clean monoclinic HfO₂(001) surface, surface Hf atom (bonded to 6 O, and to O of the adsorbate; 1.1 Å below the adsorbate-free surface's top heavy atom) beside intact adsorbed H2O, coverage 0.95 per nm² / r2SCAN+rVV10 (remark: the surface is metastable, as it has a lower form; at best metastable, as a reacted form is lower) / minimum Hf–O bond length 2.00 Å / largest bonded Hf–O distance 2.56 Å / length of the Hf-O bond to the adsorbed species 2.50 Å